Calculated properties

Ir3Rh3Sn2 in R-3m, 1 + 1 superlattice by OFR2 (remark: doubtful: it includes the strain energy of another functional's geometry) => heat of formation -0.09 eV atom⁻¹
trigonal SnTi4Sb in P-3m1, superlattice with 2/2 periodicity by SevenNet-0 (machine-learned potential) => heat of formation -0.45 eV atom⁻¹